First-principles data

Compound & Space group & Theory & Result \\
\hline
Pb2AsI & R3m, #160 & AM05 & density of states within about 0.4 eV of the Fermi energy 0.100 states/eV per atom \\
Ir5Co9 & P3m1 & MS-PBEl & density of states within about 0.4 eV of the Fermi energy 1.022 states/eV per atom; spin polarization near the Fermi level -14.73 %; largest on-site spin moment 1.929 μ_B \\
Mo4W3Ta & P2/m, #10 & HSE06 hybrid DFT & density of states within about 0.4 eV of the Fermi energy 0.358 states/eV per atom \\
GaAgPt2 & P4/mmm, #123 & HSE06 hybrid DFT & density of states within about 0.4 eV of the Fermi energy 0.206 states/eV per atom \\